{"formula": "monoclinic C3ClN", "sg": "P21/m, monoclinic", "xc": "HSE06+BSE", "binding energy E_bind of the lowest momentum-direct exciton [eV]": 2.948, "energy of the first bright exciton [eV]": 4.353}
{"formula": "Ge6Si5C5", "sg": "Cm", "case": "at 2 GPa", "xc": "OFR2", "DOS near E_F (about ±0.4 eV) [states/eV per atom]": 0.223}
{"formula": "tetragonal InAl4Sb2As3", "sg": "I-4m2, tetragonal", "xc": "LDA", "enthalpy of formation [eV atom⁻¹]": -0.29}
{"formula": "PtO2", "sg": "Pa-3", "case": "+1.2% biaxial strain in the (111) plane", "xc": "mBEEF", "cell volume per atom [Å^3/atom]": 10.0}
{"formula": "monoclinic Cd4Mg2SeTe5", "sg": "Cm, monoclinic", "case": "keeping the Hg4Mg2SeTe5 lattice", "xc": "HSE06", "calculated minimum vertical band gap [eV]": 1.889}
{"formula": "tetragonal W3Cr2", "sg": "P4/mmm, tetragonal", "xc": "PBEsol", "enthalpy of formation [eV atom⁻¹]": 0.05}
{"formula": "Ag4SiGeS6", "sg": "P1", "case": "-2% uniaxial strain along [100]", "xc": "PBEsol+D3", "calculated minimum vertical band gap [eV]": 1.001}
{"formula": "monoclinic In5GaAs2Sb4", "sg": "Pm, monoclinic", "xc": "r²SCAN", "cell volume per atom [Å^3/atom]": 25.8}
{"formula": "tetragonal MnRh2In4", "sg": "P4/mmm, tetragonal", "xc": "r²SCAN+rVV10", "total magnetic moment per atom [μ_B/atom]": 0.00}
{"formula": "Ru5CoNi", "sg": "R3m", "xc": "PET-OMat-S (machine-learned potential)", "K_0 [GPa]": 252}
{"formula": "rhombohedral Fe2Te3", "sg": "R-3, rhombohedral", "xc": "PBEsol", "lowest optical phonon frequency at Γ (imaginary shown as negative) [cm^-1]": 91.55}
{"formula": "orthorhombic Hf3ScGe4Sb4", "sg": "Fmm2, orthorhombic", "xc": "PET-OMat-S (machine-learned potential)", "cell volume per atom [Å^3/atom]": 21.2}
{"formula": "orthorhombic Ba6Zn2HgIn3", "sg": "Immm, orthorhombic", "case": "shear strain of +2.25% between the [010] and [100] directions", "xc": "PBEsol", "DOS near E_F (about ±0.4 eV) [states/eV per atom]": 0.722, "elastic strain energy [meV/atom]": 1.226, "shear stress [GPa]": 0.497}
{"formula": "orthorhombic Li2HgSiS2Se2", "sg": "Fmm2, orthorhombic", "xc": "PBEsol", "cell volume per atom [Å^3/atom]": 21.9}
{"formula": "orthorhombic W3MoO12", "sg": "Pmm2, orthorhombic", "xc": "HSE06@PBE", "calculated minimum vertical band gap [eV]": 1.999}
{"formula": "monoclinic AgCu2S2O10", "sg": "C2/m, monoclinic", "case": "-3% uniaxial deformation along [010], cell otherwise fixed", "xc": "r²SCAN", "avg. NN distance r_NN [Å]": 1.567, "smallest first-neighbour distance of sulfur [Å]": 1.454, "longest S–neighbour distance in the first coordination sphere [Å]": 1.495}